{"formula": "Cu2InGaO4", "sg": "P2/m", "xc": "DFT-r2SCAN", "remark": "doubtful", "hole mass (harmonic mean over directions) [m_e]": 1.082}
{"formula": "Mg4SnZnO6", "sg": "P2/m", "case": "at 6 GPa", "xc": "DFT-PBEsol", "mean electron mass [electron masses]": 0.50}
{"formula": "RuRhCo8", "sg": "P3m1", "case": "-2% uniaxial deformation along [11-20]", "xc": "MACE-MPA-0 (machine-learned potential)", "energy relative to the unstrained cell [meV/atom]": 4.554, "uniaxial stress, positive in tension [GPa]": -6.394}
{"formula": "AlYO3", "sg": "P3m1", "xc": "SevenNet-0 (machine-learned potential)", "shear modulus (Hill average) [GPa]": 34.42, "Young's modulus (Hill average) [GPa]": 86.60, "elastic constant C11 [GPa]": 218.6, "elastic constant C12 [GPa]": 95.64, "elastic constant C13 [GPa]": 27.64, "elastic constant C33 [GPa]": 33.67}